Simulation summary

ordered TiGe1.5Si0.5 in Pmma, No. 51 by r²SCAN => heat of formation -0.43 eV per atom
LiZn2InSeS3 in P2/m, No. 10 by r2SCAN+rVV10 => magnetic moment per atom 0.00 μ_B/atom